1. triclinic ZnCuMo₂O₈ in P-1: DFT-PBEsol ρ_calc 5.424 g cm⁻³, average nearest-neighbor distance ⟨d_NN⟩ 1.833 Å, a-axis length 4.726 Å, mean Cu–neighbor distance (4 nearest neighbors) 1.937 Å, mean Zn–neighbor distance (4 nearest neighbors) 2.006 Å